Calculated properties

With r2SCAN meta-GGA, we obtain for interstitial H in amorphous InGaZnO4 (cooled at 270 K/ps) (charge 0, with H bonded to Zn at 1.79 Å, and 2.00 Å from the nearest O) (remark: a learned potential made the glass) a Bader atomic charge of H of -0.10 e.